Calculated properties

- Ga2Se3 (010) (Cc)/LaAlO3 (110) (Pm-3m) junction: r2SCAN+rVV10 with HSE06 band edges valence band lineup (Ga2Se3 measured from LaAlO3) 2.38 eV, conduction band lineup (Ga2Se3 measured from LaAlO3) -0.437 eV
- Ca2Ta2O7 (110) (Fd-3m)/VFeSb (110) (F-43m) junction: r2SCAN+rVV10 with HSE06 band edges valence band lineup (Ca2Ta2O7 measured from VFeSb) -1.87 eV, conduction band lineup (Ca2Ta2O7 measured from VFeSb) 0.393 eV
- I4/mmm Nd2O2Te(103) on F-43m CdSe(110): r2SCAN+rVV10 with HSE06 band edges (remark: 4f levels left out) valence band lineup (Nd2O2Te measured from CdSe) 0.697 eV, conduction band lineup (Nd2O2Te measured from CdSe) 1.48 eV
- P4/nmm SnO(001) on I-4 Cu2ZnSnS4(001), fit 2: r2SCAN+rVV10 with HSE06 band edges valence band lineup (SnO measured from Cu2ZnSnS4) 0.539 eV, conduction band lineup (SnO measured from Cu2ZnSnS4) -0.548 eV
- Sr2NBr (10-14) (R-3m)/Ge (110) (Fd-3m) junction: r2SCAN+rVV10 with HSE06 band edges valence band lineup (Sr2NBr measured from Ge) -1.80 eV, conduction band lineup (Sr2NBr measured from Ge) 0.411 eV
- FeSi2 (110) (Cmce)/GeSb2Te4 (0001) (R-3m) junction: r2SCAN+rVV10 with HSE06 band edges valence band lineup (FeSi2 measured from GeSb2Te4) -0.254 eV, conduction band lineup (FeSi2 measured from GeSb2Te4) 1.14 eV
- GeS (100) (Pnma)/BeO (10-10) (P63mc) junction: r2SCAN+rVV10 with HSE06 band edges valence band lineup (GeS measured from BeO) 3.87 eV, conduction band lineup (GeS measured from BeO) -4.03 eV
- SiSe2 (010) (Ibam)/Ga2O3 (100) (C2/m) junction: r2SCAN+rVV10 with HSE06 band edges valence band lineup (SiSe2 measured from Ga2O3) 1.40 eV, conduction band lineup (SiSe2 measured from Ga2O3) -0.108 eV